Computed values

1. Si vacancy near the SiO$_{2}$/Si(110) interface, Si side of interface 1, 2.9 Å in, site bound to 4 Si: r²SCAN (remark: one site in one model; the same calculation in HSE06 missed its lab check) transition level above valence band of Si (0/-1) 0.49 eV